{"formula": "hydroxylated m-HfO2(-111) with terminal and bridging OH coverages of 2.3 and 2.3 nm⁻²", "case": "surface Hf atom (bonded to 5 O, and to O of the adsorbate; 1.5 Å below the adsorbate-free surface's top heavy atom) beside intact adsorbed butanal, surface coverage 0.76 nm⁻²", "xc": "r2SCAN+rVV10", "remark": "a bond of the surface opens", "Hf-O bond length (min) [Å]": 2.07, "maximum Hf–O bond length [Å]": 2.15, "surface–adsorbate Hf–O bond length [Å]": 2.02}